Simulation summary

r²SCAN+rVV10//rev-vdW-DF2 gives MoF5/Mo3Si(110) (Si termination, CH3 precoverage 5.9 nm⁻²) (in-plane cell area 1.35 nm²) (remark: the same calculation in rev-vdW-DF2 missed its lab check on clean surfaces; the layer rearranges into a higher form than its reference, and a lower one may exist; an adsorbed state may be short-lived) a change in E_ads with respect to the pristine surface (positive = less strongly bound) of 0.61 eV. rev-vdW-DF2 predicts that CH2OH adsorbed on Mo(110) precovered with 1.7 C6H6 per nm² (1.75 nm² cell) (remark: this method missed its lab check on clean surfaces; the clean surface's cell may differ in width) has a change in E_ads with respect to the pristine surface (positive = less strongly bound) of 0.07 eV. optB88-vdW//rev-vdW-DF2 gives CHOH(ads) on Rh(111) precovered with cyclopentadienyl (Cp) groups at 1.9 per nm² (in-plane cell area 1.57 nm²) (remark: the same calculation in rev-vdW-DF2 missed its lab check on clean surfaces; the clean surface's cell may differ in width) a change in E_ads with respect to the pristine surface (positive = less strongly bound) of 0.01 eV.